DFT results

[DFT (r2SCAN)] HoCuAs2 (P4/nmm): formation enthalpy = -0.94 eV per atom